Formula; Case; Functional; Remark; Energy ΔE relative to a phase-separated mixture of 0.75 CaO (B1) and 0.25 ZnO (B4) [meV per formula unit]
Zn-substituted rocksalt CaO (4 Zn_Ca per 16-f.u. cell); disorder modeled by one quasirandom supercell at zero stress; HSE06 on r2SCAN+rVV10 geometries; not checked against measurements; 159.1